{"formula": "Ba5P2Sb", "sg": "#69", "case": "V_{P}⁰ defect, 32 atoms per supercell", "xc": "hybrid DFT (HSE06)", "mean density of states in a window of roughly ±0.4 eV centred on E_F [states/eV per atom]": 0.517}
{"formula": "intermetallic Ca5In", "sg": "#123", "xc": "OFR2", "mean density of states in a window of roughly ±0.4 eV centred on E_F [states/eV per atom]": 0.929}
{"formula": "C15 TaV2", "case": "Nb_{V} defect, 1 of 16 replaced", "xc": "AM05", "remark": "doubtful: it includes the strain energy of another functional's geometry", "substitutional energy [eV]": 0.41}
{"formula": "Al3As4In2P", "sg": "#119", "case": "As_{i}⁰ defect, 30-site supercell, all Δμ = 0 relative to the elemental phases", "xc": "DFT (r2SCAN)", "E_f [eV]": 3.02}